DFT results

Compound & Symmetry & Case & Functional & Remark & me* [m_0] \\
\hline
SeO3 & Cmcm & at 2 GPa & OFR2 & - & 0.61 \\
AlB4N5 & I-4 & -3% uniaxial strain along [001] & TPSS & - & 0.45 \\
SnPt2Se6 & C2/m & -0.5% uniaxial strain along [010] & rev-vdW-DF2 & - & 0.37 \\
tetragonal BeCd₃S₄ & I4̄2m & under uniaxial strain of +2% in the [110] direction & TASK & - & 0.25 \\
KAlTe2 & P42/m & +3% biaxial strain in the (001) plane, other dimensions held & PBEsol & - & 0.75 \\
InAl4NSb4 & I-4 & at 1 GPa & PBEsol & - & 0.08 \\
trigonal Pb₂I₃Br & P3̄m1 & - & LDA & - & 0.43 \\
monoclinic Sr₆TeS₄Se & C2/m & at 1.5 gigapascals & SCAN+rVV10 & doubtful & 0.40 \\
monoclinic C₁₄H₁₀Br₂ & P2₁/c & - & r2SCAN+D3(BJ) & - & 2.68 \\
tetragonal Rb₂GeBr₂I₂ & I4/mmm & (001) biaxial strain, ε = -2% & PBEsol & - & 0.14 \\
orthorhombic BaNb₂O₆ & Pmma & (010) biaxial strain, ε = -0.8% & PBEsol & doubtful: the result may have an error that comes from the set-up or the analysis & 0.60 \\
alpha-O & C2/m & biaxially strained by -4.5% in the (100) plane, cell otherwise fixed & HSE06+D3(BJ) & doubtful: the cells may differ in a second way, such as a distortion that only some of them made, so their differences needn't come from the stated change & 2.20 \\